Computed values

compound & case & method & remark & minimum N–C bond length [angstrom] & maximum bond distance r$_{max}$(N–C) [angstrom] & length of the N-Si bond to the substrate [angstrom] & vertical distance above the highest heavy atom of the adsorbate-free surface [angstrom] \\
\hline
amorphous SiO2 with 4.1 F per nm² & N atom (bonded to 2 C, and to Si of the surface) of intact adsorbed 1,2,4-triazole, coverage 0.69 per nm² & r²SCAN+rVV10 & one small patch, and a learned potential made the glass; the surface is metastable, as it has a lower form & 1.32 & 1.36 & 2.03 & 0.2 \\